VMn2PO7 in Cm, #8, Fe atom occupying a Mn lattice site (Fe_Mn), 1 in every 8 substituted | r2SCAN meta-GGA | cell parameter a: 6.430 Å | b-axis length: 8.573 Å | lattice parameter c: 4.795 Å | average nearest-neighbor distance at the 6-coordinate dopant site: 2.123 Å | ΔV_atom/V_atom: -0.409 %
NbZr4N5 in R-3m, #166 | r2SCAN meta-GGA | cell parameter a: 3.221 Å | lattice parameter c: 39.31 Å
CdKCs2F6 in C2/m, #12 | DFT (PBEsol) | cell parameter a: 11.33 Å | b-axis length: 6.523 Å | lattice parameter c: 6.574 Å
Ba3SiO5 in I4/mcm, #140, Ru atom occupying a Si lattice site (Ru_Si), 1 in every 4 substituted | HSE06 hybrid DFT | cell parameter a: 7.269 Å | lattice parameter c: 11.58 Å | average nearest-neighbor distance at the 4-coordinate dopant site: 1.865 Å | ΔV_atom/V_atom: 2.045 %
CuRh5Ti4 in P4/mmm, #123, Co atom occupying a Cu lattice site (Co_Cu), 1 in every 4 substituted | DFT (PBEsol) | cell parameter a: 3.116 Å | lattice parameter c: 14.48 Å | average nearest-neighbor distance at the 10-coordinate dopant site: 2.627 Å | ΔV_atom/V_atom: -0.034 %
SrRh6GeAs3 in P-6m2 | r2SCAN meta-GGA | cell parameter a: 7.234 Å | lattice parameter c: 3.830 Å
PtCoLa2O6 in P2_1/c, #14, In atom occupying a Co lattice site (In_Co), 1 in every 4 substituted | r2SCAN meta-GGA | cell parameter a: 5.583 Å | b-axis length: 5.772 Å | lattice parameter c: 9.729 Å | average nearest-neighbor distance at the 6-coordinate dopant site: 2.134 Å | ΔV_atom/V_atom: 2.235 %
Fe2U3Si7 in P2/m, #10 | DFT (PBEsol) | cell parameter a: 3.950 Å | b-axis length: 3.966 Å | lattice parameter c: 12.17 Å